Computed values

Compound, Symmetry, System, Method, Remark, Work function [eV]
(11-20)-oriented RuNi2Cu2 surface, "R-3m, No. 166", film 7.7 angstroms in thickness, r2SCAN, -, 4.5
IrRhZnSn, -, "(110) film, about 9 Å thick, with Ru for the outermost Ir", r2SCAN, -, 4.7
(001)-oriented TiSe2 surface, "Fd-3m, No. 227", film 10.0 angstroms in thickness, vdW-DF3-opt2, -, 5.6
(010)-oriented TiVO4 surface, "Imm2, No. 44", film 5.6 angstroms in thickness, PBEsol+SOC, -, 4.7
CdSn2O2Br2, -, "N_O in a sheet, N doping level: 25%", TASK, doubtful, 5.8
(100)-oriented Ti6CoCu surface, "I4/mmm, No. 139", film 4.2 angstroms in thickness, N12, -, 3.7
La6Te3SeS2, C2/m, "(010) surface, 19.3 Å film", EV93, -, 2.2
(100)-oriented MgY2Cu2 surface, "P4/mbm, No. 127", film 3.8 angstroms in thickness, HSE06, -, 3.0
(100)-oriented TiTaW4 surface, "Cmmm, No. 65", film 8.9 angstroms in thickness, LDA, -, 4.9
(11-20)-oriented ScMoO2 surface, "R-3m, No. 166", film 4.5 angstroms in thickness, HSE06, "doubtful: a missing or small moment may come from starting with too little spin, or none", 2.5
(110)-oriented YbGa surface, "Pm-3m, No. 221", film 7.5 angstroms in thickness, PBEsol, -, 3.6
(11-20)-oriented MgSc4PdCu2 surface, "R-3m, No. 166", film 11.7 angstroms in thickness, PBEsol, -, 3.7
(001)-oriented CoNiSi surface, "Pnma, No. 62", film 3.5 angstroms in thickness, TM, -, 4.4
Sr2Ag2Ge, -, "film, in (010) orientation,, approximately 12 Å thick, indexed in the ordered unit cell, with Cd on the outermost Ag sites", r2SCAN, -, 3.0
TaNbN2, Imm2, "(100) surface, 4.3 Å film", PBEsol, -, 4.9
(110)-oriented MgYNiCu surface, "F-43m, No. 216", film 6.9 angstroms in thickness, HSE06, -, 3.2
La4Pd2Ag5, P2/m, "(100) surface, 14.8 Å film", PBEsol, -, 3.6
Ru4Ir, R-3m, "(10-11) surface, 9.2 Å film", LDA, -, 4.7
Nb2IrPd, P4/mmm, "(110) surface, 6.0 Å film", PBEsol, -, 4.4
Ag2Al, C2/c, "(100) surface, 10.6 Å film", r2SCAN, -, 4.2
(100)-oriented TaCo4Al3 surface, "I4/mmm, No. 139", film 10.2 angstroms in thickness, HSE06, doubtful, 4.6
(110)-oriented Rh2Pt surface, "I4/mmm, No. 139", film 9.5 angstroms in thickness, HSE12, -, 5.4
(110)-oriented Hf3TaNi2 surface, "Fmm2, No. 42", film 8.8 angstroms in thickness, BEEF-vdW, -, 4.1
(11-20)-oriented ZrFeSb surface, "P6_3mc, No. 186", film 10.8 angstroms in thickness, HISS, doubtful, 4.2